Within dielectric-dependent PBE0, a-Al₀.₇Sr₀.₃O₁.₃₅ on a GaN substrate (remark: a learned potential made the glass) is found to have a calculated band-gap energy of the gate insulator of 6.61 eV.

a-Al₀.₅Ta₀.₅O₁.₂₂N₀.₅₂ on a GaN substrate was studied in dielectric-dependent PBE0 (remark: a learned potential made the glass), where its calculated band-gap energy of the gate insulator equals 4.48 eV.